| compound | space group | functional | result |
|---|---|---|---|
| CuFeI4 | I-4 | r²SCAN+U+rVV10 | average net Bader charge per Cu atom 0.42 e; average net Bader charge per Fe atom 1.11 e; average net Bader charge per I atom -0.38 e |
| RbH2PO4·H2O | P2_1/c | r²SCAN+SOC | valence-band spin splitting 0.00 meV; spin-splitting parameter α of the valence band 0.00 eV Å; energy separation of the spin-split conduction bands 0.00 meV; coefficient α of the linear-in-k spin splitting in the conduction band 0.00 eV Å |
| ScAg2Sn | P4/mmm | r²SCAN | incompressibility 87 GPa |
| Ti2Ni3Al | Cmmm | r²SCAN | intensity reflection coefficient at 450 nm 49 %; intensity reflection coefficient at 550 nm 46 %; intensity reflection coefficient at 633 nm 40 %; intensity reflection coefficient at 650 nm 39 % |